Simulation summary

compound; space group; system; theory; remark; result
SnIn2Se2Te2; I-4m2; -; r2SCAN meta-GGA; doubtful; density of states within about 0.2 eV of the Fermi level 0.280 states/eV per atom
Ge2Cd2S3Te; Cm; -; GGA-PBEsol; doubtful: the gap is so narrow that the bands may be crossed or inverted; computed smallest direct gap 0.562 eV
FeCl3; -; two-dimensional crystal; GGA-PBEsol; not the ground state; ionization energy 7.00 eV
Bi2WO6; C2/m; -3% uniaxial strain parallel to [010]; AK13; -; hole mass (harmonic mean over directions) 2.464 m_e
CoAg4Cu3; Pm; -; GGA-PBEsol; -; "density of states within about 0.4 eV of the Fermi level 0.565 states/eV per atom; largest spin moment on one atom 1.599 μB"
TaAgCu4; F-43m; -; optB86b-vdW; -; density of states within about 0.2 eV of the Fermi level 0.297 states/eV per atom
CdPb4S4Se; R3m; keeping the MgPb4S4Se lattice; r2SCAN meta-GGA; -; computed smallest direct gap 0.834 eV
Cs2MgClI3; Immm; -; r2SCAN meta-GGA; -; "shear modulus (Hill average) 5.89 GPa; Young's modulus (Hill average) 15.70 GPa; Poisson's ratio (Hill average) 0.333; longitudinal speed of sound in a polycrystal 2.426 km/s; transverse speed of sound in a polycrystal 1.213 km/s"